Simulation summary

According to r2SCAN, CsCl-structure IrAl(110) / 7-plane N-terminated rock-salt TaN(111) / CsCl-structure IrAl(110) (listed from the bottom up, matched at 8:12:8 surface cells, strained by up to 3.2%, each crystal's close-packed rows turned from the last one's by 7° then 7°) (remark: an idealized interface; a layer is distorted or partly rebuilt) has an interlayer spacing at the bottom IrAl/TaN interface of 2.88 Å, a minimum Al–N separation across the lower IrAl/TaN interface of 2.79 Å and a minimum Ir–N separation across the lower IrAl/TaN interface of 3.38 Å.